Calculated properties

Within HSE06 with spin-orbit coupling where it matters, over all directions, zinc sulfate (space group Pna21) is found to have a CBM effective mass of 0.49 mₑ. KBaBiB2O6 (space group C2/m) was studied in r2SCAN+rVV10, where its CBM effective mass equals 0.72 mₑ. GeSi2O6 (space group Pnma) was studied in r2SCAN+rVV10, without spin-orbit coupling, over all directions, where its CBM effective mass equals 0.57 mₑ. Within r2SCAN+rVV10, DyNaO2 (space group R-3m) is found to have a CBM effective mass of 0.63 mₑ. BeSi4O9 (space group C2) was studied in HSE06 with spin-orbit coupling where it matters, over all directions, where its CBM effective mass equals 0.51 mₑ. Within r2SCAN+rVV10, zinc germanate (space group R-3) is found to have a CBM effective mass of 0.31 mₑ. ilmenite-type MgGeO3 (space group R-3) was studied in HSE06 with spin-orbit coupling where it matters, over all directions, where its CBM effective mass equals 0.36 mₑ. Within r2SCAN+rVV10, Al3GaGe4As4O24 (space group Cmm2) is found to have a CBM effective mass of 0.35 mₑ. Within r2SCAN, over all directions, Pb2BaO3 (space group P-3) is found to have a CBM effective mass of 2.00 mₑ. ZnBe2S3 (space group Cmc21) was studied in r2SCAN, without spin-orbit coupling, over all directions, where its CBM effective mass equals 0.52 mₑ. Within HSE06 with spin-orbit coupling where it matters, Zn2Be3Ge2Si3N10 (space group Pmc21) (carriers: electrons) is found to have a CBM effective mass of 0.44 mₑ. AlIn2Mg3P3Se3 (space group Pmn21) was studied in r2SCAN+rVV10, without spin-orbit coupling, over all directions, where its CBM effective mass equals 0.19 mₑ.